AlCTa$_{3}$ in Cmcm, no. 63 | PBEsol | magnetic moment: 0.00 μ_B/atom